Calculated properties

At the PBE level, PtCuSn2 (010) (#58) (film 10.7 angstroms in thickness) shows a surface energy of 0.8 J/m^2.
At the PBEsol level, platinum digermanide (100) (#58) (film 11.5 angstroms in thickness) shows an electronic DOS in a window of about ±0.2 eV centered on the Fermi energy of 0.504 states/eV per atom.